a-InGaO (In:Ga = 2:1), O atom (bonded to 3 In at 2.06 to 2.28 Å), defect-free, melt-quenched sample 3; r²SCAN (remark: such values missed their lab check; a learned potential made the glass); nuclear quadrupole coupling constant C_Q of ¹⁷O: 6.38 MHz; EFG asymmetry parameter η: 0.32
amorphous In-Ga-Zn oxide (In:Ga:Zn = 2:1:3), O atom (bonded to 4 Zn; 2.84 Å from the defect) at an O vacancy holding one H (charge -1; as H on metal; the missing O was bonded to 1 In and 2 Zn; nearest metals Zn at 1.2 Å, In at 1.8 Å, Zn at 2.0 Å, Zn at 3.2 Å and Zn at 3.3 Å); HSE06 on r²SCAN geometries (remark: such values missed their lab check; a learned potential made the glass; it may ionize in a larger cell; metals trap two of the electrons, and in HSE06 such forms are almost never as stable as charge +1); nuclear quadrupole coupling constant C_Q of ¹⁷O: 1.37 MHz
amorphous In-Ga-Zn oxide (In:Ga:Zn = 1:4:1), O atom (bonded to 2 In and 2 Ga; 2.76 Å from the defect) at an O vacancy holding one H (charge +1; as H on metal; the missing O was bonded to 1 In and 3 Ga; nearest metals Ga at 1.9 Å, Ga at 2.1 Å, Ga at 2.5 Å, In at 2.5 Å and Ga at 3.2 Å); HSE06 on r²SCAN geometries (remark: such values missed their lab check; a learned potential made the glass); nuclear quadrupole coupling constant C_Q of ¹⁷O: 3.67 MHz
amorphous Ga-Zn oxide (Ga:Zn = 1:1), O atom (bonded to 1 Ga and 2 Zn at 1.78 to 1.96 Å), defect-free, quenched sample 4; r²SCAN (remark: such values missed their lab check; a learned potential made the glass); nuclear quadrupole coupling constant C_Q of ¹⁷O: 4.31 MHz; EFG asymmetry parameter η: 0.88
a-InZnO (In:Zn = 2:1), O atom (bonded to 4 In; 2.76 Å from the defect) at an O vacancy holding one H (charge -1; as H on metal; the missing O was bonded to 3 In; nearest metals In at 1.8 Å, In at 2.0 Å, In at 3.0 Å, In at 3.5 Å and Zn at 3.5 Å); HSE06 on r²SCAN geometries (remark: such values missed their lab check; a learned potential made the glass; it may ionize in a larger cell; metals trap two of the electrons, and in HSE06 such forms are almost never as stable as charge +1; includes a lasting rearrangement of the glass); nuclear quadrupole coupling constant C_Q of ¹⁷O: -1.77 MHz
amorphous 1:1:2 indium-gallium-zinc oxide, O atom (bonded to 1 In, 1 Ga and 1 Zn; 2.66 Å from the defect) at interstitial H (charge -1; as H on metal; nearest metals Ga at 1.6 Å, In at 2.2 Å, Zn at 2.6 Å, Zn at 2.7 Å and Ga at 3.6 Å); r²SCAN (remark: such values missed their lab check; a learned potential made the glass; usually not the lowest form at this charge; includes a lasting rearrangement of the glass); nuclear quadrupole coupling constant C_Q of ¹⁷O: 4.25 MHz; EFG asymmetry parameter η: 0.60
a-InGaO (In:Ga = 1:2), O atom (bonded to 1 In and 2 Ga; 2.85 Å from the defect) at interstitial H (charge -1; as H on metal; nearest metals Ga at 1.5 Å, Ga at 2.8 Å, Ga at 3.0 Å, Ga at 3.3 Å and In at 3.4 Å); HSE06 on r²SCAN geometries (remark: such values missed their lab check; a learned potential made the glass; usually not the lowest form at this charge); nuclear quadrupole coupling constant C_Q of ¹⁷O: 5.16 MHz
amorphous 2:3:1 indium-gallium-zinc oxide, O atom (bonded to 3 In and 1 Ga; to 2 In and 1 Ga without the defect; 3.76 Å from the defect) at interstitial H (charge -1; as a hydroxyl; nearest metals Ga at 2.3 Å, Zn at 2.5 Å, In at 2.6 Å, Ga at 3.1 Å and In at 3.1 Å); HSE06 on r²SCAN geometries (remark: such values missed their lab check; a learned potential made the glass; metals trap two of the electrons, and in HSE06 such forms are almost never as stable as charge +1; includes a lasting rearrangement of the glass); nuclear quadrupole coupling constant C_Q of ¹⁷O: 2.98 MHz
amorphous 2:1:1 indium-gallium-zinc oxide, O atom (bonded to 1 In, 1 Ga and 1 Zn; 3.23 Å from the defect) at an O vacancy holding one H (charge -1; as H on metal; the missing O was bonded to 3 In and 1 Zn; nearest metals Zn at 1.7 Å, In at 1.9 Å, In at 2.0 Å, In at 2.4 Å and Ga at 3.7 Å); r²SCAN (remark: such values missed their lab check; a learned potential made the glass; it may ionize in a larger cell; metals trap two of the electrons, and in HSE06 such forms are almost never as stable as charge +1); nuclear quadrupole coupling constant C_Q of ¹⁷O: 5.26 MHz; EFG asymmetry parameter η: 0.40
amorphous In-Ga-Zn oxide (In:Ga:Zn = 3:2:1), O atom (bonded to 1 In and 2 Ga; 3.37 Å from the defect) at an O vacancy (charge 0; the missing O was bonded to 2 In, 1 Ga and 1 Zn; nearest metals Zn at 1.5 Å, Ga at 1.7 Å, In at 2.2 Å, In at 2.7 Å and In at 3.2 Å); r²SCAN (remark: such values missed their lab check; a learned potential made the glass); nuclear quadrupole coupling constant C_Q of ¹⁷O: 5.93 MHz; EFG asymmetry parameter η: 0.63
amorphous 1:3:6 indium-gallium-zinc oxide, O atom (bonded to 1 Ga and 3 Zn; 2.86 Å from the defect) at an O vacancy holding one H (charge -1; as H on metal; the missing O was bonded to 1 Ga and 2 Zn; nearest metals Ga at 1.8 Å, Zn at 1.9 Å, Zn at 2.5 Å, Ga at 2.9 Å and Zn at 3.4 Å); r²SCAN (remark: such values missed their lab check; a learned potential made the glass; it may ionize in a larger cell; metals trap two of the electrons, and in HSE06 such forms are almost never as stable as charge +1); nuclear quadrupole coupling constant C_Q of ¹⁷O: -1.97 MHz; EFG asymmetry parameter η: 0.79
amorphous 1:3:2 indium-gallium-zinc oxide, O atom (bonded to 1 In, 1 Ga and 2 Zn at 1.90 to 2.15 Å), defect-free, melt-quenched sample 6; r²SCAN (remark: such values missed their lab check; a learned potential made the glass); nuclear quadrupole coupling constant C_Q of ¹⁷O: 3.27 MHz; EFG asymmetry parameter η: 0.59
amorphous Ga-Zn oxide (Ga:Zn = 5:1), O atom (bonded to 3 Ga; 2.35 Å from the defect) at interstitial H (charge -1; as H on metal; nearest metals Ga at 1.6 Å, Ga at 2.3 Å, Ga at 2.6 Å, Ga at 3.0 Å and Ga at 3.2 Å); LAK on r²SCAN geometries (remark: such values missed their lab check; a learned potential made the glass; usually not the lowest form at this charge); nuclear quadrupole coupling constant C_Q of ¹⁷O: 5.23 MHz
a-InGaO (In:Ga = 1:5), O atom (bonded to 3 Ga; 2.08 Å from the defect) at an O vacancy (charge +2; the missing O was bonded to 1 In and 2 Ga; nearest metals Ga at 1.9 Å, In at 2.2 Å, Ga at 2.3 Å, Ga at 3.2 Å and Ga at 3.3 Å); HSE06 on r²SCAN geometries (remark: such values missed their lab check; a learned potential made the glass); nuclear quadrupole coupling constant C_Q of ¹⁷O: 6.19 MHz
amorphous In-Zn oxide (In:Zn = 1:3), O atom (bonded to 4 Zn at 1.99 to 2.17 Å), defect-free, quenched sample 5; HSE06 on r²SCAN geometries (remark: such values missed their lab check; a learned potential made the glass); nuclear quadrupole coupling constant C_Q of ¹⁷O: -2.85 MHz
amorphous 1:2:1 indium-gallium-zinc oxide, O atom (neighbours Ga at 1.91 Å (which has 5 O), Ga at 1.97 Å (5 O), Ga at 1.97 Å (6 O); 2.43 Å from the defect) at interstitial H (charge -1; as H on metal; nearest metals Zn at 1.6 Å, Ga at 1.8 Å, Ga at 2.6 Å, Ga at 3.2 Å and In at 3.2 Å); r²SCAN (remark: such values missed their lab check; a learned potential made the glass; usually not the lowest form at this charge; includes a lasting rearrangement of the glass); nuclear quadrupole coupling constant C_Q of ¹⁷O: 4.52 MHz; EFG asymmetry parameter η: 0.26
amorphous 5:1:3 indium-gallium-zinc oxide, O atom (bonded to 3 In and 1 Zn at 1.94 to 2.57 Å), defect-free, melt-quenched sample 5; r²SCAN (remark: such values missed their lab check; a learned potential made the glass; the sign means little, as η is near 1); nuclear quadrupole coupling constant C_Q of ¹⁷O: -2.05 MHz; EFG asymmetry parameter η: 0.92
amorphous Ga-Zn oxide (Ga:Zn = 2:1), O atom (bonded to 2 Ga and 1 Zn; 3.03 Å from the defect) at interstitial H (charge +1; as a hydroxyl; nearest metals Ga at 2.3 Å, Zn at 2.4 Å, Ga at 2.5 Å, Ga at 2.5 Å and Zn at 2.6 Å); HSE06 on r²SCAN geometries (remark: such values missed their lab check; a learned potential made the glass); nuclear quadrupole coupling constant C_Q of ¹⁷O: 5.53 MHz
a-InGaO (In:Ga = 3:1), O atom (bonded to 3 In and 1 Ga; 3.00 Å from the defect) at an O vacancy (charge +2; the missing O was bonded to 4 In; nearest metals In at 2.5 Å, In at 2.6 Å, In at 2.7 Å, In at 2.8 Å and Ga at 2.9 Å); r²SCAN (remark: such values missed their lab check; a learned potential made the glass); nuclear quadrupole coupling constant C_Q of ¹⁷O: 1.44 MHz; EFG asymmetry parameter η: 0.64
a-InZnO (In:Zn = 1:5), O atom (bonded to 1 In and 3 Zn; 3.73 Å from the defect) at interstitial H (charge +1; as a hydroxyl; nearest metals Zn at 2.3 Å, Zn at 2.4 Å, Zn at 2.5 Å, Zn at 2.5 Å and Zn at 2.8 Å); HSE06 on r²SCAN geometries (remark: such values missed their lab check; a learned potential made the glass); nuclear quadrupole coupling constant C_Q of ¹⁷O: 2.56 MHz
amorphous Ga2O3, O atom (bonded to 3 Ga at 1.81 to 2.09 Å), defect-free, quenched sample 8; HSE06 on r²SCAN geometries (remark: such values missed their lab check; a learned potential made the glass); nuclear quadrupole coupling constant C_Q of ¹⁷O: -5.64 MHz
amorphous In-Zn oxide (In:Zn = 1:2), O atom (bonded to 1 In and 3 Zn at 1.91 to 2.26 Å), defect-free, quenched sample 5; HSE06 on r²SCAN geometries (remark: such values missed their lab check; a learned potential made the glass); nuclear quadrupole coupling constant C_Q of ¹⁷O: -1.58 MHz
amorphous 10:1:1 indium-gallium-zinc oxide, O atom (bonded to 3 In and 1 Zn at 2.17 to 2.44 Å), defect-free, melt-quenched sample 6; r²SCAN (remark: such values missed their lab check; a learned potential made the glass; the sign means little, as η is near 1); nuclear quadrupole coupling constant C_Q of ¹⁷O: -1.53 MHz; EFG asymmetry parameter η: 0.92
a-InZnO (In:Zn = 5:1), O atom (bonded to 4 In; to 3 In without the defect; 2.74 Å from the defect) at interstitial H (charge -1; as H on metal; nearest metals In at 1.9 Å, In at 2.0 Å, In at 2.9 Å, In at 3.1 Å and In at 3.3 Å); HSE06 on r²SCAN geometries (remark: such values missed their lab check; a learned potential made the glass; usually not the lowest form at this charge; includes a lasting rearrangement of the glass); nuclear quadrupole coupling constant C_Q of ¹⁷O: -2.70 MHz
amorphous In-Ga-Zn oxide (In:Ga:Zn = 5:1:6), O atom (bonded to 2 In and 2 Zn; 2.65 Å from the defect) at interstitial H (charge -1; as a hydroxyl; nearest metals In at 2.7 Å, Zn at 2.7 Å, Ga at 2.8 Å, Zn at 2.8 Å and Zn at 3.3 Å); LAK on r²SCAN geometries (remark: such values missed their lab check; a learned potential made the glass; it may ionize in a larger cell; metals trap two of the electrons, and in HSE06 such forms are almost never as stable as charge +1); nuclear quadrupole coupling constant C_Q of ¹⁷O: 5.53 MHz
amorphous In-Ga-Zn oxide (In:Ga:Zn = 1:1:4), O atom (bonded to 1 Ga and 3 Zn; 3.96 Å from the defect) at an O vacancy with one H 3.8 Å away (charge -1; as H on metal; the missing O was bonded to 1 In, 1 Ga and 2 Zn; the metals nearest to the vacant site are Zn at 1.6 Å, In at 1.6 Å, Zn at 2.1 Å, Zn at 2.4 Å and Ga at 2.9 Å); HSE06 on r²SCAN geometries (remark: such values missed their lab check; a learned potential made the glass; it may ionize in a larger cell; metals trap two of the electrons, and in HSE06 such forms are almost never as stable as charge +1); nuclear quadrupole coupling constant C_Q of ¹⁷O: -3.11 MHz
a-GaZnO (Ga:Zn = 1:2), O atom (bonded to 2 Ga and 1 Zn; 3.42 Å from the defect) at an O vacancy (charge +2; the missing O was bonded to 3 Zn; nearest metals Zn at 1.8 Å, Zn at 1.9 Å, Ga at 3.0 Å, Ga at 3.1 Å and Ga at 3.2 Å); HSE06 on r²SCAN geometries (remark: such values missed their lab check; a learned potential made the glass; includes a lasting rearrangement of the glass); nuclear quadrupole coupling constant C_Q of ¹⁷O: 5.51 MHz
amorphous 2:1:2 indium-gallium-zinc oxide, O atom (bonded to 1 In and 3 Zn; 3.64 Å from the defect) at an O vacancy holding one H (charge +1; as H on metal; the missing O was bonded to 2 Ga and 1 Zn; nearest metals Ga at 1.7 Å, Zn at 2.1 Å, Ga at 2.8 Å, Zn at 2.9 Å and In at 3.4 Å); LAK on r²SCAN geometries (remark: such values missed their lab check; a learned potential made the glass; includes a lasting rearrangement of the glass); nuclear quadrupole coupling constant C_Q of ¹⁷O: 2.13 MHz